When the reaction Al-O-H* + Zr(NMe2)4 → Al-O-Zr(NMe2)3* + HNMe2 (next cycle's ligand exchange; following O-H* + AlMe3 → O-AlMe2* + CH4 and then O-AlMe2* + H2O → O-AlMe(OH)* + CH4 and then O-AlMe(OH)* + H2O → O-Al(OH)2* + CH4; the grafted Al is bonded to one O and one OH of the surface) on α-cristobalite SiO2(101) with 4.9 single silanols per nm² (1.63 nm² cell) is calculated with r²SCAN+rVV10 (remark: other bonds change too; the starting surface has a lower form), the ZPE correction to the activation energy relative to the adsorbed state is -0.12 eV, the zero-point correction to ETS − E(separated reactants) is -0.04 eV and the ZPE correction to the reaction energy from separated reactants to separated products is 0.05 eV.